With PBEsol, we obtain for a (110)-oriented V2WTi surface (space group Fm-3m) (4.3-Å-thick slab) a density of states N(E) averaged over approximately EF ± 0.2 eV of 1.666 states/eV per atom. Calculations on a neutral As-on-C antisite in Ca3VCAs2 (space group P-6m2) (28-atom cell, from the pure elements) with MACE-MPA-0 (machine-learned potential) yield a defect formation enthalpy ΔHf of -2.21 eV. Calculations on Sn2GeN4 (space group P21/m) with PBE yield a conduction-band effective mass of 0.13 mₑ. Calculations on a S substitutional on Se (S_Se) (6-fold site) in Bi3Se4 (space group R-3m) (doped with 25% sulfur) with PBE+D3(BJ) yield a cell length a of 4.289 angstrom, a c-axis length of 36.24 angstrom, a doped-site bond distance d_avg, averaged over the 6 nearest neighbours of 2.965 angstrom and a volume change per atom of -2.900 %. With PET-OMAD-S (machine-learned potential), we obtain for Pb3S2Se (space group I4/mmm) a polycrystalline shear modulus in the Voigt-Reuss-Hill approximation of 23.86 GPa, an E_VRH of 61.99 GPa, an elastic constant C11 of 83.23 GPa, an elastic constant C12 of 59.95 GPa, an elastic constant C13 of 11.03 GPa and an elastic constant C33 of 131.7 GPa. With PET-MAD-S 1.6 (machine-learned potential), we obtain for a (110)-oriented SiSe2 surface (space group I-42d) (6.3-Å-thick slab) a surface energy per unit area of 0.54 J/m². With PBE, we obtain for a Se substitutional on As (Se_As) (next to 4 In) in In3Ga3P4As2 (space group P3m1) (1 out of 6) a cell length a of 4.101 angstrom, a c-axis length of 20.40 angstrom, a doped-site bond distance d_avg, averaged over the 4 nearest neighbours of 2.723 angstrom and a volume change per atom of 0.722 %. Calculations on a (100)-oriented LaZnSbO surface (space group P4/nmm) (6.3-Å-thick slab) with PBEsol yield an electron affinity (EA) of 2.79 eV.